Simulation summary

According to a search for surface states (r2SCAN), Ba<sub>3</sub>ZnO<sub>4</sub> [#62] (face: (1 0 1)) has a computed portion of the bandgap spanned by surface states of 1.10 eV, a computed extent of occupied surface states into the band gap of 0.00 eV and a computed energy depth to which empty surface states extend into the bandgap of 1.10 eV.

At the a search for surface states (r2SCAN) level, anglesite (PbSO<sub>4</sub>) [#62] (face: (1 0 1), atoms: as cut) shows a computed portion of the bandgap spanned by surface states of 2.07 eV, a computed extent of occupied surface states into the band gap of 0.32 eV and a computed energy depth to which empty surface states extend into the bandgap of 1.75 eV.

According to a search for surface states (r2SCAN), AcAlO<sub>3</sub> [#221] (face: (2 1 0)) has a computed portion of the bandgap spanned by surface states of 0.62 eV, a computed extent of occupied surface states into the band gap of 0.15 eV and a computed energy depth to which empty surface states extend into the bandgap of 0.47 eV.

According to a search for surface states (r2SCAN), BeAl<sub>2</sub>SiN<sub>4</sub> [#7] has a computed portion of the bandgap spanned by surface states of 2.24 eV, a computed extent of occupied surface states into the band gap of 0.47 eV and a computed energy depth to which empty surface states extend into the bandgap of 1.77 eV.

At the a search for surface states (r2SCAN) level, stannite Cu<sub>2</sub>CdSnTe<sub>4</sub> (remark: a narrow gap among heavy atoms, without spin-orbit coupling) shows a computed portion of the bandgap spanned by surface states of 0.00 eV, a computed extent of occupied surface states into the band gap of 0.00 eV and a computed energy depth to which empty surface states extend into the bandgap of 0.00 eV.

According to a search for surface states (r2SCAN+rVV10), AgMg<sub>2</sub>InTe<sub>4</sub> [#121] (face: (1 0 2)) has a computed portion of the bandgap spanned by surface states of 0.13 eV, a computed extent of occupied surface states into the band gap of 0.13 eV and a computed energy depth to which empty surface states extend into the bandgap of 0.00 eV.

At the a search for surface states (r2SCAN) level, ZnBeGe<sub>2</sub>N<sub>4</sub> [#7] (remark: may differ on a face or cut of like energy) shows a computed portion of the bandgap spanned by surface states of 0.44 eV, a computed extent of occupied surface states into the band gap of 0.11 eV and a computed energy depth to which empty surface states extend into the bandgap of 0.33 eV.

At the a search for surface states (r2SCAN) level, CuCdAlTe<sub>3</sub> [#20] (remark: may differ on a face or cut of like energy) shows a computed portion of the bandgap spanned by surface states of 0.00 eV, a computed extent of occupied surface states into the band gap of 0.00 eV and a computed energy depth to which empty surface states extend into the bandgap of 0.00 eV.

According to a search for surface states (r2SCAN), MgZrO<sub>3</sub> [#148] (face: (1 1 0)) (remark: may differ on a face or cut of like energy) has a computed portion of the bandgap spanned by surface states of 1.15 eV, a computed extent of occupied surface states into the band gap of 1.07 eV and a computed energy depth to which empty surface states extend into the bandgap of 0.09 eV.

According to a search for surface states (r2SCAN), LaZn2PN4 [I-42m] (face: (1 0 2)) has a computed portion of the bandgap spanned by surface states of 0.28 eV, a computed extent of occupied surface states into the band gap of 0.10 eV and a computed energy depth to which empty surface states extend into the bandgap of 0.18 eV.